First-principles data

Crystal & Symmetry & Case & Theory & Remark & Substitution energy [eV] \\
\hline
β-mercury(II) sulfide & - & Ni replacing Hg (NiHg), on 1 of 16 sublattice sites & hybrid DFT (HSE06) & doubtful: it includes the strain energy of another functional's geometry & 0.10 \\
pentatantalum trisilicide & Fmmm, #69 & Sb replacing Ta (SbTa) (4-fold site), on 1 of 20 sublattice sites & rev-vdW-DF2 & doubtful: it includes the strain energy of another functional's geometry & 5.40 \\